With RPBE//rev-vdW-DF2, we obtain for cyclo[C(CH3)CH2CH2CH2CH2]* + * → cyclo[C(CH3)CH2CH2CH2CH]* + H* over Ru(0001) (remark: not checked against measurements) a reaction energy (each species adsorbed separately) of -0.63 eV.